titanium carbide (TiC) in #225, Y_Ti, rich limits from the elemental reference phases or the onset of spontaneous vacancy formation, neglecting secondary compound phases | DFT (r2SCAN) (remark: not checked against measurements) | Y impurity formation energy in the Ti-rich limit, referenced to bulk Y: 2.17 eV | Y impurity formation energy in the C-rich limit, referenced to bulk Y: 1.37 eV
I-elimination step cyclo[CH(SiI)CHCHCHCH]* → cyclo[CH(Si)CHCHCHCH]* + I* on a CoSi2(110) slab with Co/Si termination | optB88-vdW//rev-vdW-DF2 (remark: the same calculation in rev-vdW-DF2 missed its lab check) | barrier height from the adsorbed reactant to the transition state: 0.16 eV
monoclinic hafnium oxide, nearest-neighbor Ba_Hf–V_O pair, ground-state configuration in each charge state | hybrid DFT (HSE06) (remark: the supercell may bias an open shell's anisotropy; not checked against measurements) | CTL (0/-1) referenced to the valence band edge, cell volume changed hydrostatically by -1.5%: 4.718 eV | CTL (0/-1) referenced to the valence band edge, cell volume changed hydrostatically by +1.5%: 4.647 eV | defect level E(0/-1) − Ev, (001) biaxial strain of -2%: 4.844 eV | defect level E(0/-1) − Ev, (001) biaxial strain of +2%: 4.578 eV | (0/-1) charge transition level above the VBM at -1% strain under uniaxial stress along [100]: 4.742 eV | (0/-1) charge transition level above the VBM at +1% strain under uniaxial stress along [100]: 4.606 eV
4H-silicon carbide, Na_C, 4H polytype, C(h) site, +2 charge state, 1 unpaired electron, off-site Na akin to an interstitial adjacent to a vacancy, 1×10^20 cm⁻³ defects, no phonon–carrier scattering, directional average | PBEsol (partly with r2SCAN force constants) + T-matrix and Boltzmann transport (remark: the same calculation in r2SCAN missed its lab check on dopants that give free carriers; the defect's scattering is probably a little low; leaves out scattering by the defect's spin or reorientation; may not be converged in the phonon mesh; from a small supercell, whose images affect the defect strongly; rough, as a distortion around the defect is nearly unstable; sensitive to a small gap between the defect's levels) | κph at room temperature for a 20 nm phonon-boundary scattering length: 22.5 W/(m K) | κph at room temperature for a 100 nm phonon-boundary scattering length: 43.7 W/(m K) | κph at room temperature for a 1000 nm phonon-boundary scattering length: 69.1 W/(m K)